At the r2SCAN molecular dynamics level, one impact of a neutral 5 eV O atom on amorphous SiO₂ bearing F, in a rearranged configuration (incident along the normal, aimed at a point 0.1 Å from the highest Si atom, on a line that passes 0.89 Å from F 0.8 Å above the top and 0.10 Å from Si 0.4 Å below the top, slab at 0 K) (remark: the total energy wasn't well conserved; one trajectory, not a mean; a learned potential made the glass) shows a final kinetic energy of the remaining atoms after 233 fs of 2.39 eV, a ΔE_pot at end of run (233 fs) of 2.02 eV and an accumulated damping loss E_damp to the surrounding solid at the last time step (t = 233 fs) of 0.53 eV.
According to r2SCAN on HSE06 geometries, F on O's site next to S on O's site in monoclinic HfO2 (space group P21/c) (charge 0, spin 1/2, on the O site with 3 Hf at a mean 2.08 Å and the O site with 3 Hf at a mean 2.08 Å, about C1 symmetry, nucleus: Hf with 7 O at 2.05 to 2.26 Å, 3.17 Å from the atom with the most spin) (remark: hardly checked against measurements for such a metal; this charge is never the stable one; the orbital term is left out, and may be large; the isotropic part lacks core polarization) has a Hf-177 isotropic HFCC of -26.2 MHz and a ¹⁷⁷Hf anisotropic hyperfine parameter b (A∥ = a + 2b) of 4.27 MHz.